Computed values

According to r²SCAN, a gallium–oxygen divacancy (VGa–VO) in monoclinic IGZO (No. 10) (net charge -1, row-wise ordering of Ga and Zn, O lattice site surrounded by 2 Ga (d = 1.88–2.15 Å) and 2 Zn (d = 1.97 Å)) has an average partial charge from Bader analysis of 2 oxygen atoms 3.3 Å away from the defect center of -1.28 e, an average partial charge from Bader analysis of 2 zinc atoms 3.3 Å away from the defect center of 1.35 e, a q_Bader(Ga) for one atom 3.5 Å from the defect center of 1.91 e and an average partial charge from Bader analysis of 2 zinc atoms 4.1 Å away from the defect center of 1.32 e. According to r²SCAN on r²SCAN+rVV10 geometries, a surface O atom (bonded to Si, and to Zr of the adsorbate; 0.4 Å below the adsorbate-free surface's top heavy atom) beside the adsorbed product of the step O-H* + Zr(NEtMe)4 → O-Zr(NEtMe)3* + HNEtMe on hydroxylated α-cristobalite SiO₂(101) (single silanols, 4.9 OH/nm²) (coverage 0.61 × 10¹⁴ cm⁻²) (remark: the product may have lower forms) has a ground-state Bader charge of O of -1.50 e and an O Bader charge (core-hole state, incl. hole charge) of -0.85 e. According to r²SCAN on r²SCAN+rVV10 geometries, an O atom (in OH; bonded to H, and to 3 Cu of the surface) of reacted H2O2 (split into 2 × OH (on Cu)) on clean Cu(111) surface (coverage 1.14 × 10¹⁴ cm⁻²) (remark: other products may be lower) has a ground-state Bader charge of O of -1.25 e, an O Bader charge (core-hole state, incl. hole charge) of -0.89 e and an adsorbate Bader electron gain in the core-hole state (overstates charge transfer) of 0.48. At the r²SCAN on r²SCAN+rVV10 geometries level, an O atom (in CHO2; bonded to C) of reacted HCOOH (split into CHO2 (on Si) and H (on Si)) on clean Si(100)-p(2×2) surface with asymmetric dimers (coverage 0.85 × 10¹⁴ cm⁻²) (remark: other products may be lower) shows a ground-state Bader charge of O of -1.20 e.